First-principles data

At the r²SCAN level, a neutral Si-on-Ni antisite defect (4-fold site) in La2Ni3ZnSi4 (space group No. 115) (30 atoms/cell) shows a mean outward shift of the defect site's first shell of neighbours of 0.095 Å and a largest shift of a host atom of 0.100 Å.

At the r²SCAN level, a neutral vacant Au site in Ba2AuO2Cl (space group No. 166) (42 atoms/cell) shows a mean outward shift of the defect site's first shell of neighbours of 0.224 Å and a largest shift of a host atom of 0.224 Å.

At the r²SCAN level, a neutral Ni vacancy in FePt4Ni4 (space group I4/mmm) (27-atom cell) shows a mean outward shift of the defect site's first shell of neighbours of -0.023 Å and a largest shift of a host atom of 0.033 Å.

According to r²SCAN, a neutral Pd-on-Ga antisite defect in SrPdZnGa (space group No. 160) (32 atoms/cell) has a mean outward shift of the defect site's first shell of neighbours of -0.016 Å and a largest shift of a host atom of 0.226 Å.

According to GGA-PBEsol, a neutral vacant La site (site 1 of 4) in La9ScSn2 (space group No. 123) (24 atoms/cell) has a mean outward shift of the defect site's first shell of neighbours of -0.074 Å and a largest shift of a host atom of 0.620 Å.

According to r²SCAN, a neutral vacant Zn site (6-fold site) in LaTi2Zn9 (space group No. 12) (36 atoms/cell) has a mean outward shift of the defect site's first shell of neighbours of -0.172 Å and a largest shift of a host atom of 0.186 Å.

At the r2SCAN+D3(BJ) level, a neutral vacant Te site (next to 1 Hf and 2 Ta) in HfTaSe2Te2 (space group No. 2) (24 atoms/cell) shows a mean outward shift of the defect site's first shell of neighbours of 0.341 Å and a largest shift of a host atom of 0.503 Å.

At the GGA-PBEsol level, a neutral Co-on-Ta antisite defect in TaCo2B4 (space group No. 71) (35 atoms/cell) shows a mean outward shift of the defect site's first shell of neighbours of -0.030 Å and a largest shift of a host atom of 0.037 Å.